r2SCAN predicts that Pd₆HfNa in P4/mmm, no. 123 has a volume of 15.8 Å³/atom.